First-principles data

Task: estimate the r²SCAN result for cubic PbTiO3 (Pm-3m) (started as Pm-3m) (remark: doubtful: it includes the strain energy of another functional's geometry).
Answer: total energy with respect to the P4mm structure 26.74 meV/atom

Task: estimate the MACE-MPA-0+D3(BJ) (machine-learned potential) result for orthorhombic perovskite BaTiO3.
Answer: total energy with respect to the P4mm structure -1.64 meV/atom

Task: estimate the PBE result for cubic KNbO3.
Answer: total energy with respect to the P4mm structure 11.50 meV/atom

Task: estimate the PBE result for Sr2PbTiO6 (I4/m) (remark: doubtful: it includes the strain energy of another functional's geometry).
Answer: total energy with respect to the P4mm structure -28.73 meV/atom